Computed values

compound, space group, system, theory, remark, result
C, Fd-3m, Be on C's site, r2SCAN with HSE06 band edges, an unsure finite-size correction; such peaks were too low in GaN, "E_em (radiative e⁻ capture, initial charge -1) 2.68 eV"
Ru, P6_3/mmc, S substituting for Ru at the I1 intrinsic stacking fault on (0001), r²SCAN, -, "sulfur Bader net charge at the nearest site to the fault plane -0.58 e; nearest-neighbour distance of S at the site closest to the fault plane 2.371 Å; Bader charge on S in the bulk-like region far from the fault -0.55 e; shortest bond length of S in the bulk-like region away from the fault 2.366 Å; defect relaxation volume away from the fault, in the bulk-like region 1.6 Å3"
rutile TiO2 with 2 Al for Ti and 1 O vacancy in 8 formula units, -, "lowest arrangement found, (110) film clamped to the lattice of SnO2, space group P1, the ideal rutile cell's axes a ≤ b, single domain at 0 K and fixed strain", r2SCAN+rVV10 with PBEsol's Born charges and ε∞, "this method missed its lab check; the cell is polar, so this may be a frozen ferroelectric's response; undoped rutile TiO2 comes out much too soft", "out-of-plane dielectric constant between fields of ±1 MV/cm 52.3; through-thickness polarization induced by a 1 MV/cm field (polarity with the weaker response) 4.50 μC/cm²; capacitive energy density at 1 MV/cm (E ⊥ film plane, stiffer bias direction) 2.17 J/cm³"
entrance-channel complex of the gas-phase GaF3 + SiH3N(CH3)2 → Ga(N(CH3)2)F2 + SiH3F exchange reaction, -, singlet state, ωB97X-D3(BJ), -, "ΔS(298 K, 1 bar) relative to separated reactants -168.9 J/(mol K); q_Hirshfeld (first reactant fragment) -0.36 e"
the reaction CH3NH2* → CH2NH2* + H* on Si-terminated NiSi2(111), -, -, RPBE//rev-vdW-DF2, -, "intrinsic activation energy of the surface step, from the adsorbed reactant 2.04 eV; E_a,app (from the gas-phase reactant) 1.54 eV"
amorphous In-Ga-Zn-O (In:Ga:Zn = 4:2:3), -, "O atom (bonded to 2 In and 2 Zn; 3.63 Å from the defect) at interstitial H (charge -1; as a hydroxyl; nearest metals Zn at 2.4 Å, In at 2.6 Å, In at 2.6 Å, In at 3.0 Å and In at 3.0 Å)", r²SCAN, "such values missed their lab check; a learned potential made the glass; it may ionize in a larger cell; metals trap two of the electrons, and in HSE06 such forms are almost never as stable as charge +1; includes a lasting rearrangement of the glass; the sign means little, as η is near 1", electric quadrupole coupling constant C_Q of the O-17 nucleus 1.70 MHz; η_Q 0.92
unsupported (100) nanosheet comprising 6 cationic layers of orthorhombic Pca21-HfO2, -, "c as the polar axis, uptake of 2 H2O per surface in a 25 Å² cell", r2SCAN+rVV10, not checked against measurements, "avg. bond length (cation layer no. 1 from the surface, top/bottom avg.) 2.126 Å; avg. bond length (cation layer no. 2 from the surface, top/bottom avg.) 2.128 Å; avg. bond length (cation layer no. 3 from the surface, top/bottom avg.) 2.129 Å"
TaCoB2, Pnma, "after r2SCAN structural relaxation, unit cell with b < a < c", LAK, -, ballistic conductance per unit area across the (001) plane 0.260 ×10¹⁵ S/m²; ballistic conductance per unit area across the (100) plane 0.199 ×10¹⁵ S/m²; ballistic conductance per unit area across the (010) plane 0.248 ×10¹⁵ S/m²; ballistic conductance per unit area across the (110) plane 0.248 ×10¹⁵ S/m²; ballistic conductance per unit area across the (101) plane 0.237 ×10¹⁵ S/m²; ballistic conductance per unit area across the (011) plane 0.253 ×10¹⁵ S/m²
a-Cu65O35, -, formed by rapid cooling of the melt, GGA-PBEsol, a learned potential made the glass, ρ 6.22 g/cc
monoclinic ZrO2, P21/c, Sc on Zr's site, DD-RSH-CAM, this charge state isn't settled, "nearest-neighbour Sc–O distance, charge state -1 2.07 Å; displacement of Sc from the lattice site in charge state -1 0.03 Å"
F on O's site in amorphous In-Ga oxide (In:Ga = 2:1), -, "at an O site originally bonded to Ga at 1.83 Å, In at 2.03 Å, In at 2.11 Å, Fermi level at the conduction band minimum, against ½F2 and ½O2", HSE06 (relaxed in HSE06), "a learned potential made the glass; not checked against measurements; one site in one model; the ion has left its site, so it's more like an interstitial near a neutral vacancy", defect formation energy E^f[X^q] for q = -1 0.95 eV
the reaction SiHF* → SiF* + H* on Si-terminated PtSi(011) (axes b < a < c), -, -, RPBE//rev-vdW-DF2, not checked against measurements, reaction energy for separately adsorbed reactants and products -0.41 eV
an adlayer of tmeda on Si-terminated CoSi2(111), -, "1.12 nm² cell, tmeda: tetramethylethylenediamine", optB88-vdW//rev-vdW-DF2, not checked against measurements, "mean energy of adsorption per adsorbed species at 0.9 nm⁻² (more negative = stronger binding, zero = unbound) -1.70 eV; mean energy of adsorption per adsorbed species at 1.8 nm⁻² (more negative = stronger binding, zero = unbound) -1.44 eV; mean energy of adsorption per adsorbed species at 2.7 nm⁻² (more negative = stronger binding, zero = unbound) -1.42 eV"
one added water molecule (whole or as two hydroxyls) in amorphous In-Ga-Zn oxide (In:Ga:Zn = 2:1:1), -, "at a site beside a void where it rests at charge 0 as two hydroxyls, with O bonded to In at 2.15 Å, In at 2.18 Å, In at 2.45 Å, and O bonded to Zn at 1.95 Å, In at 2.11 Å", HISS, "a learned potential made the glass; not checked against measurements, and a related check on crystals missed; one site in one model", ΔE(molecule → 2 OH) -0.36 eV
gas-phase reaction La(NEt2)3 + NH3 → La(NH2)(NEt2)2 + HNEt2, -, -, CCSD(T)//PBE0-D3(BJ), not checked against measurements, reaction enthalpy ΔH_r at T = 298 K 8.2 kJ/mol
"slab model of the tetragonal Hf0.5Zr0.5O2 (101) surface (P42/nmc, free-standing, 2 cation layers)", -, "indexing cell 3.6 × 3.6 × 5.2 Å, alternate-plane Hf/Zr order, substitution per face: 4 × (2 F for one O) per 45 Å²", PBEsol on r2SCAN+rVV10 geometries, "not checked against measurements; the film left that phase as it relaxed, and what it became depends on the search; the phase may yet survive in DFT", "slab excess energy over the bulk crystal and isolated HF and H2O at 0 K, divided by the combined area of both faces -1.100 J m-2; energy with respect to the bulk monoclinic (P21/c) phase and isolated HF and H2O molecules at 0 K -667.0 meV per cation; ΔE_rxn per O exchanged for 2 F (clean-slab reference, HF consumed, H2O formed, negative if favored) -1.589 eV; abs. face-to-face vacuum-level offset 0.00 eV"
gaseous PFCl2, -, name: dichlorofluorophosphine, CCSD(T)//ωB97X-D3(BJ), -, IE_v 10.88 eV
"bare Si(100), with buckled dimers (p(2×2))", -, "O atom (bonded to N, and to Si of the surface) of intact adsorbed Co(CO)3(NO), coverage 0.85 per nm²", r2SCAN on r2SCAN+rVV10 geometries, "less sure, as electrons probably drifted into a level that the hole pulls down", "net Bader charge of the core-ionized oxygen atom, core-hole charge included -0.61 e; change in adsorbate Bader electron population from the ground state to the core-hole state (overestimates electron transfer) 0.40"
alpha-quartz SiO2, P3221, "C on O's site next to C on Si's site, charge -1, spin 1/2, about C1 symmetry, nucleus: Si with 3 O at 1.63 to 1.66 Å and 1 C at 1.85 Å, 1.85 Å from the atom with the most spin", HSE, this charge is never the stable one, N↑ − N↓ in the atom's Voronoi cell 0.029 electrons; atomic s spin population ρ_s (PAW sphere) -0.005 electrons; integrated d spin density inside the atomic PAW sphere 0.011 electrons
"Hf0.5Zr0.5O2 + 6.25 at.% B (cation basis), orthorhombic Pbca, antipolar, with 1.56% of O sites empty to balance the dopant charge", -, "zero stress, one Hf15Zr15B2O63 special quasirandom structure (SQS)", GGA-PBEsol, not checked against measurements, "pseudocubic lattice parameter, shortest axis 5.041 Å; second-longest pseudocubic lattice parameter 5.041 Å; largest pseudocubic lattice parameter 5.217 Å"
W_Mo–V_Te complex in free-standing monolayer 2H-MoTe2, -, -, HSE, not checked against measurements, pair binding energy for neutral pair from neutral constituents (positive if bound) 0.05 eV
bare Mo(110), -, "reaction C2H5O* + H2O → EtOH + OH* at a full inhibitor layer of ethanol (bound by EtOH → C2H5O* + ½ H2; 5.9 per nm²), 1.54 nm² cell", r2SCAN+rVV10, the reference surface relaxed to a lower form, Bader charge of the reacting H atom at the transition state 0.65 e
A-type La2O3, -, "Ag_{i} defect, Δμ_i = 0 for all elements, relative to the elemental phases", HSE, a lower state may be missing; not checked against measurements, formation energy with the Fermi level at midgap 3.42 eV; equilibrium charge state for a mid-gap Fermi level 1 e; formation energy E_f of the defect with charge +3 for a Fermi level at the top of the valence band -0.51 eV; formation energy E_f of the defect with charge +2 for a Fermi level at the top of the valence band 0.02 eV; formation energy E_f of the defect with charge +1 for a Fermi level at the top of the valence band 0.79 eV; formation energy E_f of the defect with charge -1 for a Fermi level at the top of the valence band 8.77 eV
amorphous In-Ga-Zn-O (In:Ga:Zn = 5:1:6), -, "O atom (neighbours Zn at 1.95 Å (which has 3 O), Zn at 2.15 Å (4 O), In at 2.18 Å (6 O), Zn at 2.20 Å (4 O); 2.6 Å from the defect) at an O vacancy holding one H (charge 0; as H on metal; the missing O was bonded to 2 In and 2 Zn; nearest metals Zn at 1.9 Å, Zn at 2.1 Å, In at 2.1 Å, In at 2.3 Å and In at 3.7 Å)", HSE06 on r2SCAN geometries, a learned potential made the glass; this form is never the stable one in HSE06, s contribution to the local spin moment in the PAW sphere 0.003 electrons; p-orbital spin population in the atom's PAW sphere 0.067 electrons
gas-phase dissociative ionization e⁻ + HfCp → Hf⁺ + Cp + 2 e⁻, -, -, PBE0-D3(BJ)//ωB97X-D3(BJ), not checked against measurements; an atom's spin-orbit lowering may be too small, thermochemical threshold at 0 K 10.84 eV
CpH(ads) on Ir(211), -, -, rev-vdW-DF2, -, ΔE_ZPE upon adsorption 0.06 eV; net QTAIM charge on the adsorbate -0.05 e; ΔΦ_ads at an area of 1.09 nm² per adsorbate -0.83 eV; largest harmonic frequency of the adsorbed species 3098 cm-1
Ti adatom overlayer on Si-terminated TiSi2(111) (C54 phase), -, simulation cell of 1.36 nm² in the surface plane, r2SCAN+rVV10//rev-vdW-DF2, "not checked against measurements; the surface itself rearranges; at best metastable in rev-vdW-DF2; the program warned about an electronic state; may be far too high, as forms that rebuild the surface were set aside", "E_f per adsorbate at 7.3 nm⁻² (average, referenced to bulk Ti) -0.22 eV; E_f per adsorbate at 22.0 nm⁻² (average, referenced to bulk Ti) 0.24 eV"
amorphous In-Ga-Zn-O (In:Ga:Zn = 3:1:2), -, "Zn atom (bonded to 4 O at 1.91 to 2.09 Å), quenched structure 7, no defects", r²SCAN, "such values missed their lab check; a learned potential made the glass; the sign means little, as η is near 1", ⁶⁷Zn quadrupolar coupling constant C_Q 22.5 MHz; η_Q 1
amorphous In-Ga-Zn-O (In:Ga:Zn = 2:2:1), -, "O atom (bonded to 1 In and 2 Ga at 1.86 to 2.11 Å), quenched structure 5, no defects", LAK on r2SCAN geometries, such values missed their lab check; a learned potential made the glass, electric quadrupole coupling constant C_Q of the O-17 nucleus 4.09 MHz
gas-phase reaction HfCp2Cl2 + H2O → HfCpCl2(OH) + CpH, -, -, transition-state theory on r2SCAN-D4//PBE0-D3(BJ), not checked against measurements; the barrier from the reactants' complex may be much higher, "log10(k_obs/s⁻¹) under pseudo-first-order conditions, 100 Pa co-reactant, 200 °C -4.2; log10(k_obs/s⁻¹) under pseudo-first-order conditions, 100 Pa co-reactant, 300 °C -3.0; log10(k_obs/s⁻¹) under pseudo-first-order conditions, 100 Pa co-reactant, 400 °C -2.1"
wurtzite GaN alloyed with Sc at 25% of the cation sites, -, "(0001) film, biaxial strain ε = -2%, one quasi-random cation arrangement in a Ga36Sc12N48 cell", GGA-PBEsol, the same calculation in r2SCAN+rVV10 missed its lab check, "ion-clamped dielectric constant perpendicular to c 6.07; extraordinary component of the high-frequency dielectric tensor, E ∥ c 6.32"
"amorphous Si3N4 film surface with NH2 and NH site densities of 4.3 and 4.3 nm⁻², respectively", -, "dichlorobis(cyclopentadienyl)hafnium adsorbed on a full inhibitor layer of acetic acid (bound by AcOH + NH2* → C2H3O2* + NH3; 4.3 per nm²), less one molecule per cell,, 1.16 nm² supercell, gas pressure 10 Pa", transition-state theory on rev-vdW-DF2//r2SCAN+rVV10, not checked against measurements; one patch of a glass that a learned potential made; the slab has a lower form; with estimated vibrations, "common logarithm of the fraction of sites occupied by the intact molecule at equilibrium at 250 °C, disregarding reactions -5.7"